DFT results

a free-standing TiO₂(101) thin film (rutile, P42/mnm, 6 cation layers) (2×1 surface unit cell, area 50 Å², NH₃ adsorbed on both sides, 2 on each) was studied in r2SCAN+rVV10 (remark: not checked against measurements), where its mean metal–ligand bond distance ⟨d⟩ in metal layer 1 numbered from the surface and averaged over the two faces equals 1.902 Å, its mean metal–ligand bond distance ⟨d⟩ in metal layer 2 numbered from the surface and averaged over the two faces equals 1.942 Å and its mean metal–ligand bond distance ⟨d⟩ in metal layer 3 numbered from the surface and averaged over the two faces equals 1.950 Å. an unsupported 5-cation-layer HfO₂ (111) slab cleaved from the monoclinic P21/c phase (each face with 2 O exchanged for NH per 49 Å²) was studied in r2SCAN+rVV10 (remark: not checked against measurements), where its mean metal–ligand bond distance ⟨d⟩ in metal layer 1 numbered from the surface and averaged over the two faces equals 2.120 Å, its mean metal–ligand bond distance ⟨d⟩ in metal layer 2 numbered from the surface and averaged over the two faces equals 2.126 Å and its mean metal–ligand bond distance ⟨d⟩ in metal layer 3 numbered from the surface and averaged over the two faces equals 2.123 Å. a free-standing (001) film of 6 cation layers cut from polar orthorhombic (Pca21) Hf0.5Zr0.5O2 (polar axis c, Hf and Zr in alternate planes, at -3% biaxial strain, bare, faces named by its polarization as cut) was studied in r2SCAN+rVV10 (remark: not checked against measurements; the film left that phase as it relaxed, and what it became depends on the search), where its mean nearest-neighbor cation–anion distance in cation layer 1 from the polarization's positive face equals 2.037 Å, its mean nearest-neighbor cation–anion distance in cation layer 2 from the polarization's positive face equals 2.096 Å, its mean nearest-neighbor cation–anion distance in cation layer 3 from the polarization's positive face equals 2.116 Å, its mean nearest-neighbor cation–anion distance in cation layer 4 from the polarization's positive face equals 2.116 Å, its mean nearest-neighbor cation–anion distance in cation layer 5 from the polarization's positive face equals 2.096 Å and its mean nearest-neighbor cation–anion distance in cation layer 6 from the polarization's positive face equals 2.037 Å. a free-standing (011) film of 8 cation layers cut from polar orthorhombic (Pca21) ZrO2 (polar axis c, at -3% biaxial strain, with 1 × (OH⁻ added on the positive face and H⁺ added on the negative face) per 36 Å² cell) was studied in r2SCAN+rVV10 (remark: not checked against measurements; it may have no barrier to the lower form; only metastable), where its mean nearest-neighbor cation–anion distance in cation layer 1 from the polarization's positive face equals 2.076 Å, its mean nearest-neighbor cation–anion distance in cation layer 2 from the polarization's positive face equals 2.118 Å, its mean nearest-neighbor cation–anion distance in cation layer 3 from the polarization's positive face equals 2.133 Å, its mean nearest-neighbor cation–anion distance in cation layer 4 from the polarization's positive face equals 2.130 Å, its mean nearest-neighbor cation–anion distance in cation layer 5 from the polarization's positive face equals 2.155 Å and its mean nearest-neighbor cation–anion distance in cation layer 6 from the polarization's positive face equals 2.162 Å.